NaIn2GaCl4 (space group P2/m) by r2SCAN => theoretical smallest direct gap 1.590 eV
InHg₂AgSe₄ (space group I4̄2m, No. 121) by PBEsol => G_Hill 14.42 GPa, VRH Young's modulus 39.65 GPa, C11 63.64 GPa, C12 47.68 GPa, C13 47.44 GPa, C33 62.88 GPa
YAgTe₂ (space group R3m, No. 160) by r2SCAN+rVV10 => theoretical smallest direct gap 1.035 eV
GaB₂NSb₂ (space group P3m1, No. 156), same cell size and shape as GaB₂NAs₂ by PBEsol+D4+SOC => average DOS within approximately ±0.2 eV of the Fermi level 0.117 states/eV per atom
Cu₂Pt₃Ge (space group Cmmm, No. 65) by vdW-DF3-opt2 => V/N 14.0 Å³ per atom
SnPb₃S₂Se₂ (space group Cmmm, No. 65) by PBEsol => bulk elastic modulus 57 GPa
Al6PAs4Sb (space group P3m1) by PBEsol+D3(BJ) => theoretical electronic band gap 0.55 eV
AlAuMg₂Te₄ (space group I4̄2m, No. 121) by PET-OMAD-S (machine-learned potential) => C44 17.88 GPa, Hill-averaged Poisson ratio 0.357, longitudinal sound speed in the polycrystalline material 3.448 km/s, transverse elastic wave velocity in the polycrystal 1.625 km/s, θ_D^el 172.7 K
AgScSrS₃ (space group Cmcm, No. 63), same cell size and shape as SrScAgSe₃ by evGW@r2SCAN => theoretical electronic band gap 3.61 eV
AuMoTi₂ (space group Ama2, No. 40) by BEEF-vdW (remark: doubtful: the average over energy may be far from the value at the Fermi level itself, and can even change the other way) => average DOS within approximately ±0.2 eV of the Fermi level 0.843 states/eV per atom
Ni₈Nb (space group I4/mmm, No. 139) by r2SCAN => magnetic moment 0.28 μB per atom
B₇NP₆ (space group I4̄m2, No. 119) by evGW0@r2SCAN => theoretical smallest direct gap 1.346 eV